Relaxed structures from a DFT study of B on Si's site at the C core of the 30° Shockley partial in SiC (F-43m)

They can include metastable forms and reference structures, such as a clean host or a free molecule. Learned potentials proposed many of the starting structures, and made any amorphous part.

The defect in the dipole's cell (BC288Si287, net moment 1 μB), relaxed in r2SCAN:
576
Lattice="16.4965 -15.1155 0.7512 15.6266 15.1155 -0.6638 0 0 12.3218" pbc="T T T"
C 9.61 7.228 -0.272
Si 20.342 5.347 -0.17
C 20.324 7.226 -0.176
Si 11.407 7.852 -0.189
Si 22.094 7.86 -0.233
C 11.428 9.747 -0.168
C 16.853 2.196 -0.055
Si 13.272 2.823 -0.089
Si 18.617 2.83 -0.081
C 13.224 4.709 -0.141
C 18.573 4.714 -0.125
Si 15.006 5.337 -0.122
C 14.991 7.224 -0.133
Si 16.772 7.852 -0.13
C 16.781 9.738 -0.107
Si 13.225 10.37 -0.108
Si 18.56 10.366 -0.129
C 18.602 12.249 -0.086
Si 11.668 0.296 0.044
Si 16.934 0.31 0.031
C 13.275 12.261 -0.038
Si 15.076 12.897 -0.021
C 9.978 -0.368 0.124
C 8.196 -2.943 0.207
Si 9.951 -2.255 0.192
Si 20.632 -2.189 0.179
C 22.521 -5.334 0.318
Si 8.243 -4.793 0.335
C 24.324 -2.761 0.333
C 6.466 -5.392 0.446
Si 24.317 -4.682 0.388
Si 4.756 -2.237 0.523
Si 26.153 -2.175 0.652
C 4.725 -0.34 0.676
C 31.686 -0.322 0.844
Si 3.043 0.316 0.751
Si 29.931 0.317 0.896
C 3.236 2.209 0.916
C 26.306 -0.286 0.954
Si 5.055 2.823 0.98
Si 26.524 2.894 1.135
C 5.098 4.715 1.06
C 26.545 4.766 1.166
Si 6.905 5.318 1.192
Si 8.71 7.872 1.242
C 7.37 -0.464 1.253
C 8.791 2.147 1.327
C 24.753 2.347 1.255
C 10.527 4.702 1.331
Si 22.995 5.389 1.283
C 22.983 7.257 1.29
Si 10.569 2.811 1.389
Si 21.272 2.845 1.399
C 15.904 4.71 1.427
C 21.236 4.729 1.362
Si 12.316 5.334 1.382
Si 17.679 5.339 1.415
C 12.308 7.225 1.365
C 17.661 7.223 1.405
Si 14.096 7.852 1.405
Si 19.436 7.851 1.376
C 14.112 9.742 1.431
C 19.436 9.732 1.395
Si 15.9 10.369 1.444
C 23.088 -0.311 1.49
C 14.18 2.194 1.474
C 19.516 2.204 1.464
Si 15.952 2.824 1.474
C 15.947 12.259 1.504
Si 17.738 12.894 1.488
C 12.523 -0.325 1.622
C 17.844 -0.318 1.584
Si 9.021 0.273 1.59
Si 14.278 0.308 1.584
Si 19.6 0.319 1.55
Si 24.729 0.528 1.59
C 14.403 -12.903 1.691
Si 16.186 -12.272 1.671
C 16.232 -10.382 1.73
Si 18.018 -9.755 1.743
Si 16.218 -4.719 1.738
C 16.169 -2.834 1.688
Si 12.591 -2.21 1.697
Si 17.94 -2.203 1.684
Si 12.691 -9.737 1.777
C 12.69 -7.856 1.794
C 18.032 -7.864 1.765
Si 14.464 -7.231 1.764
Si 19.82 -7.238 1.801
C 14.444 -5.347 1.751
C 19.811 -5.347 1.781
Si 10.881 -4.728 1.806
Si 21.598 -4.713 1.829
C 10.825 -2.849 1.759
C 21.557 -2.823 1.764
Si 7.352 -2.3 1.778
Si 23.335 -2.159 1.785
C 23.417 -7.886 1.92
Si 9.131 -7.236 1.884
C 9.114 -5.356 1.887
C 25.223 -5.331 1.964
Si 5.581 -4.762 2.002
C 5.596 -2.887 2.031
Si 27.03 -4.727 2.111
Si 5.785 0.278 2.131
C 27.07 -2.834 2.187
Si 28.889 -2.217 2.261
C 2.188 -0.327 2.282
Si 0.442 0.314 2.329
C 29.033 -0.322 2.415
Si 27.299 0.323 2.503
C 5.988 2.156 2.51
C 27.38 2.225 2.644
Si 25.659 5.39 2.726
Si 7.819 2.745 2.787
Si 23.891 2.948 2.823
C 7.814 4.664 2.77
C 23.877 4.801 2.812
Si 9.608 5.32 2.843
C 9.61 7.228 2.809
Si 22.095 7.869 2.847
C 22.164 2.224 2.939
C 13.221 4.707 2.94
Si 20.343 5.349 2.911
C 14.99 7.223 2.948
C 20.325 7.23 2.905
Si 11.407 7.854 2.892
C 11.425 9.75 2.913
Si 22.224 0.331 3.04
C 11.485 2.184 2.971
C 16.856 2.197 3.025
Si 13.267 2.819 2.994
Si 18.619 2.831 2.999
C 18.575 4.715 2.954
Si 15.004 5.335 2.959
Si 16.772 7.851 2.951
C 16.782 9.74 2.974
Si 13.222 10.371 2.973
Si 18.563 10.367 2.954
C 13.267 12.263 3.045
C 18.608 12.258 3.004
C 15.189 -0.321 3.129
C 20.486 -0.31 3.118
Si 11.589 0.302 3.14
Si 16.943 0.311 3.11
Si 15.066 12.897 3.061
C 17.06 -12.905 3.201
Si 18.856 -12.275 3.214
C 13.498 -2.839 3.239
C 18.852 -2.833 3.249
Si 15.263 -2.206 3.214
C 9.797 -0.342 3.228
Si 13.53 -12.266 3.251
C 13.567 -10.376 3.301
C 18.905 -10.383 3.284
Si 20.702 -9.762 3.341
Si 15.347 -9.749 3.28
C 15.354 -7.861 3.3
Si 11.8 -7.232 3.344
Si 17.135 -7.234 3.301
C 11.78 -5.354 3.334
C 17.119 -5.347 3.287
Si 13.547 -4.722 3.29
Si 18.901 -4.72 3.304
Si 9.938 -2.219 3.305
Si 20.628 -2.195 3.264
C 10.028 -7.857 3.4
C 20.722 -7.865 3.356
Si 22.518 -7.239 3.432
C 22.523 -5.33 3.398
Si 8.214 -4.725 3.439
C 8.172 -2.808 3.418
C 24.334 -2.751 3.41
C 6.456 -5.372 3.528
Si 24.32 -4.678 3.467
Si 4.773 -2.242 3.619
Si 26.183 -2.186 3.73
C 4.945 -0.348 3.724
Si 3.145 0.303 3.811
C 31.657 -0.323 3.931
C 26.422 -0.318 4.046
Si 29.909 0.317 3.987
Si 24.776 0.526 3.955
C 3.261 2.199 3.99
Si 5.072 2.811 4.052
C 5.104 4.709 4.133
Si 26.538 2.903 4.219
C 26.55 4.773 4.245
C 24.782 2.341 4.34
Si 6.907 5.318 4.269
Si 8.71 7.873 4.322
C 8.751 2.125 4.423
C 10.518 4.692 4.414
C 21.234 4.728 4.443
Si 22.993 5.391 4.37
C 12.305 7.221 4.445
C 22.982 7.257 4.37
C 19.512 2.204 4.545
Si 10.553 2.795 4.476
Si 21.268 2.846 4.483
C 15.905 4.709 4.507
Si 12.312 5.328 4.463
Si 17.679 5.338 4.495
C 17.659 7.221 4.486
Si 14.095 7.849 4.485
Si 19.433 7.848 4.457
C 14.11 9.739 4.51
C 19.431 9.727 4.48
Si 15.898 10.368 4.524
C 23.198 -0.274 4.595
Si 14.283 0.308 4.647
Si 19.588 0.319 4.64
C 14.183 2.194 4.553
Si 15.953 2.824 4.553
C 15.942 12.258 4.582
Si 17.728 12.895 4.567
C 12.532 -0.328 4.672
C 17.835 -0.319 4.669
C 14.396 -12.902 4.773
Si 16.181 -12.271 4.753
C 16.229 -10.38 4.811
Si 18.016 -9.751 4.824
C 18.032 -7.861 4.845
Si 14.464 -7.23 4.845
C 14.442 -5.346 4.833
Si 16.216 -4.719 4.819
C 10.848 -2.856 4.833
C 16.164 -2.834 4.77
C 21.574 -2.81 4.843
Si 12.602 -2.213 4.773
Si 17.935 -2.204 4.766
Si 8.929 0.261 4.833
Si 12.693 -9.733 4.858
C 12.69 -7.853 4.875
Si 19.821 -7.235 4.882
C 9.121 -5.377 4.944
C 19.815 -5.342 4.862
Si 10.884 -4.735 4.878
Si 21.605 -4.705 4.91
Si 23.365 -2.141 4.872
C 23.418 -7.886 4.999
Si 9.133 -7.245 4.951
C 25.222 -5.331 5.045
Si 5.574 -4.769 5.096
C 5.579 -2.902 5.145
Si 7.336 -2.295 5.098
Si 27.028 -4.728 5.197
C 27.066 -2.835 5.281
C 2.204 -0.324 5.325
Si 28.884 -2.211 5.351
Si 0.452 0.315 5.384
Si 5.721 0.291 5.376
C 29.009 -0.316 5.519
Si 27.253 0.336 5.603
C 5.956 2.178 5.607
C 7.34 -0.492 5.69
C 27.379 2.23 5.729
Si 25.655 5.388 5.807
Si 7.797 2.758 5.877
Si 23.896 2.905 5.891
C 7.808 4.672 5.851
C 23.88 4.777 5.886
Si 9.606 5.321 5.925
C 9.61 7.228 5.89
Si 22.092 7.858 5.928
C 11.499 2.183 6.049
C 22.161 2.224 6.014
C 13.223 4.709 6.02
C 18.572 4.712 6.036
Si 15.004 5.336 6.039
Si 20.341 5.345 5.992
C 14.989 7.222 6.028
C 20.322 7.223 5.986
Si 16.769 7.849 6.031
Si 11.407 7.852 5.973
C 11.428 9.747 5.993
Si 18.553 10.361 6.036
Si 22.258 0.342 6.102
C 16.852 2.195 6.107
Si 13.272 2.823 6.072
Si 18.617 2.829 6.081
C 16.775 9.735 6.056
Si 13.225 10.37 6.054
C 18.575 12.246 6.088
C 13.276 12.261 6.124
Si 15.077 12.897 6.144
C 15.172 -0.321 6.214
C 20.502 -0.305 6.182
Si 11.665 0.298 6.207
Si 16.934 0.309 6.193
C 17.064 -12.905 6.275
Si 13.529 -12.266 6.335
Si 18.86 -12.276 6.289
C 13.492 -2.836 6.328
C 18.855 -2.831 6.327
Si 15.258 -2.206 6.298
Si 20.632 -2.189 6.339
C 9.973 -0.365 6.286
C 13.567 -10.376 6.382
C 18.907 -10.384 6.359
Si 20.704 -9.767 6.417
Si 15.346 -9.749 6.361
C 15.355 -7.861 6.38
C 20.722 -7.868 6.435
Si 11.796 -7.23 6.426
Si 17.135 -7.234 6.382
C 11.773 -5.35 6.418
C 17.12 -5.346 6.367
Si 13.543 -4.72 6.373
Si 18.902 -4.718 6.384
Si 9.983 -2.255 6.394
C 10.021 -7.852 6.484
Si 22.517 -7.242 6.512
C 22.521 -5.333 6.479
Si 8.251 -4.815 6.522
Si 24.317 -4.682 6.549
C 8.269 -2.994 6.529
C 24.324 -2.761 6.494
C 6.464 -5.394 6.608
Si 4.712 -2.236 6.707
Si 26.153 -2.175 6.813
C 4.738 -0.338 6.827
Si 3.051 0.318 6.908
C 31.687 -0.322 7.006
C 26.306 -0.286 7.115
Si 29.932 0.316 7.057
C 3.237 2.21 7.076
Si 5.058 2.82 7.138
C 5.099 4.713 7.221
Si 26.524 2.893 7.295
C 26.545 4.765 7.325
C 7.368 -0.51 7.432
C 24.752 2.346 7.415
Si 6.905 5.318 7.353
Si 22.995 5.385 7.444
Si 8.71 7.872 7.403
C 8.783 2.141 7.484
Si 10.563 2.806 7.549
C 10.525 4.699 7.492
C 21.235 4.726 7.523
Si 12.314 5.332 7.544
C 12.307 7.224 7.527
C 22.984 7.251 7.45
Si 19.434 7.848 7.537
C 14.178 2.192 7.636
C 19.515 2.203 7.625
Si 15.95 2.823 7.635
Si 21.271 2.844 7.56
C 15.903 4.709 7.588
Si 17.678 5.338 7.576
C 17.659 7.221 7.566
Si 14.096 7.851 7.566
C 14.112 9.741 7.593
C 19.434 9.728 7.556
Si 15.9 10.369 7.608
C 17.844 -0.319 7.745
C 23.088 -0.311 7.65
Si 8.996 0.263 7.742
Si 14.275 0.306 7.747
Si 19.599 0.319 7.711
C 15.948 12.259 7.673
Si 17.74 12.893 7.664
Si 16.186 -12.273 7.832
C 16.17 -2.835 7.848
Si 17.94 -2.204 7.844
C 12.519 -0.329 7.786
Si 24.729 0.527 7.751
C 14.403 -12.903 7.852
C 16.231 -10.382 7.891
Si 18.017 -9.755 7.904
Si 12.69 -9.737 7.937
C 18.031 -7.864 7.925
Si 14.464 -7.232 7.924
C 14.444 -5.348 7.911
C 19.811 -5.347 7.942
Si 16.218 -4.72 7.898
C 21.557 -2.823 7.924
Si 12.596 -2.213 7.872
Si 23.335 -2.16 7.945
C 12.69 -7.857 7.954
Si 19.82 -7.238 7.962
Si 10.884 -4.736 7.974
Si 21.598 -4.713 7.99
C 10.837 -2.856 7.952
Si 7.356 -2.315 8.037
C 23.417 -7.887 8.082
Si 9.135 -7.251 8.052
C 9.123 -5.383 8.063
C 25.223 -5.332 8.126
Si 5.579 -4.769 8.164
C 5.592 -2.898 8.19
Si 27.03 -4.727 8.273
C 27.07 -2.834 8.348
Si 5.802 0.271 8.282
Si 28.889 -2.217 8.423
C 2.195 -0.327 8.442
Si 0.446 0.314 8.489
C 29.033 -0.322 8.576
Si 27.299 0.323 8.664
C 5.988 2.153 8.668
C 27.379 2.225 8.804
Si 7.815 2.739 8.947
C 7.814 4.661 8.931
Si 25.661 5.383 8.889
Si 23.891 2.946 8.984
C 23.877 4.798 8.973
Si 9.607 5.317 9.005
C 9.61 7.226 8.971
Si 22.095 7.86 9.006
C 11.477 2.176 9.132
C 22.164 2.223 9.1
C 13.219 4.703 9.101
C 18.574 4.714 9.115
Si 15.003 5.334 9.12
Si 20.342 5.347 9.072
C 14.991 7.223 9.109
C 20.325 7.227 9.065
Si 11.406 7.853 9.053
Si 16.774 7.853 9.112
C 11.424 9.75 9.074
C 16.787 9.742 9.136
Si 13.221 10.371 9.135
Si 18.57 10.371 9.116
Si 22.224 0.331 9.201
C 16.855 2.196 9.186
Si 13.263 2.814 9.155
Si 18.618 2.83 9.16
C 13.266 12.263 9.207
C 18.636 12.262 9.176
Si 15.066 12.897 9.225
C 15.189 -0.322 9.29
C 20.486 -0.311 9.279
Si 11.575 0.292 9.301
Si 16.943 0.31 9.271
C 17.061 -12.905 9.362
Si 13.53 -12.266 9.412
Si 18.857 -12.275 9.374
C 18.906 -10.384 9.445
Si 15.346 -9.749 9.44
C 17.119 -5.347 9.448
C 13.508 -2.842 9.405
C 18.853 -2.833 9.41
Si 15.268 -2.207 9.377
Si 20.628 -2.195 9.425
C 9.773 -0.359 9.39
C 13.567 -10.376 9.462
Si 20.702 -9.763 9.501
C 15.354 -7.861 9.461
C 20.722 -7.865 9.517
Si 11.802 -7.237 9.507
Si 17.135 -7.235 9.462
C 11.785 -5.36 9.498
Si 13.55 -4.725 9.452
Si 18.901 -4.72 9.465
Si 9.908 -2.24 9.499
C 10.032 -7.869 9.565
Si 22.517 -7.24 9.593
C 22.523 -5.33 9.559
Si 8.218 -4.748 9.61
Si 24.32 -4.678 9.628
C 24.333 -2.751 9.571
C 6.458 -5.387 9.685
C 8.13 -2.832 9.699
Si 4.824 -2.247 9.793
Si 26.183 -2.186 9.891
C 4.956 -0.35 9.885
Si 3.15 0.301 9.971
C 31.658 -0.323 10.091
Si 29.91 0.317 10.148
Si 24.775 0.526 10.116
C 3.262 2.197 10.15
C 26.422 -0.318 10.207
Si 5.071 2.81 10.208
C 5.104 4.709 10.294
Si 26.538 2.901 10.381
C 26.551 4.77 10.409
Si 6.907 5.316 10.43
C 24.782 2.34 10.501
Si 22.993 5.389 10.531
C 22.983 7.254 10.532
Si 8.71 7.872 10.483
C 8.743 2.111 10.585
Si 10.548 2.786 10.638
Si 21.268 2.845 10.644
C 10.516 4.686 10.575
C 21.234 4.728 10.604
Si 12.31 5.326 10.625
C 12.304 7.219 10.606
C 17.664 7.227 10.647
Si 14.095 7.849 10.646
Si 19.441 7.854 10.617
C 19.446 9.741 10.639
C 14.182 2.193 10.713
C 19.512 2.204 10.706
Si 15.953 2.824 10.714
C 15.906 4.711 10.667
Si 17.681 5.34 10.656
C 14.112 9.74 10.671
Si 15.901 10.369 10.685
C 15.948 12.259 10.743
Si 17.739 12.895 10.726
C 12.53 -0.331 10.831
C 17.836 -0.319 10.829
C 23.198 -0.274 10.756
Si 14.281 0.307 10.807
Si 19.588 0.319 10.801
C 14.396 -12.902 10.934
Si 16.181 -12.271 10.913
C 16.169 -2.835 10.932
Si 12.606 -2.216 10.933
Si 17.938 -2.204 10.927
C 16.229 -10.38 10.972
Si 18.016 -9.751 10.984
Si 12.694 -9.735 11.02
C 12.692 -7.855 11.038
C 18.032 -7.861 11.006
Si 14.465 -7.231 11.007
Si 19.821 -7.235 11.043
C 14.445 -5.347 10.995
C 19.815 -5.342 11.023
Si 10.889 -4.742 11.039
Si 16.218 -4.72 10.981
C 10.858 -2.864 10.993
C 21.574 -2.81 11.005
Si 23.365 -2.141 11.033
Si 8.923 0.231 11.01
Si 9.137 -7.255 11.114
C 9.128 -5.393 11.108
Si 21.605 -4.705 11.071
C 23.417 -7.888 11.16
C 25.221 -5.331 11.206
B 7.353 -2.649 11.185
Si 5.599 -4.759 11.251
C 5.735 -2.865 11.289
Si 27.027 -4.728 11.358
C 27.065 -2.835 11.442
Si 28.882 -2.211 11.511
C 2.204 -0.323 11.485
Si 0.452 0.315 11.544
Si 5.683 0.286 11.543
C 29.008 -0.316 11.679
Si 27.252 0.336 11.764
C 5.95 2.183 11.768
C 27.379 2.229 11.891
C 7.328 -0.323 12.013
Si 7.797 2.753 12.04
C 7.808 4.669 12.012
C 23.881 4.778 12.048
Si 25.656 5.388 11.97
Si 23.896 2.905 12.053
Si 9.605 5.32 12.086
C 11.499 2.182 12.21
C 22.161 2.225 12.176
C 20.503 -0.305 12.343
Si 22.258 0.342 12.264
C 17.064 -12.905 12.436
Si 18.861 -12.276 12.449
C 15.173 -0.32 12.373
Si 13.529 -12.267 12.496
C 13.568 -10.377 12.544
C 18.907 -10.385 12.52
Si 15.347 -9.75 12.522
C 15.355 -7.861 12.542
Si 17.136 -7.234 12.543
C 17.121 -5.347 12.529
Si 13.545 -4.721 12.533
Si 18.903 -4.718 12.545
C 13.496 -2.837 12.486
C 18.856 -2.831 12.489
Si 15.261 -2.206 12.458
Si 20.704 -9.767 12.578
C 10.023 -7.854 12.648
C 20.722 -7.869 12.596
Si 11.798 -7.232 12.588
C 11.776 -5.352 12.58
Si 22.517 -7.242 12.673
